compound  space group  system  theory  Ba–Se nearest-neighbour bond length for charge 0 [Å]  magnitude of the Ba displacement from its lattice site for defect charge 0 [Å]
alpha-GeSe  Pnma  Ba dopant on a Ge site (Ba<sub>Ge</sub>)  r2SCAN+rVV10  3.12  0.60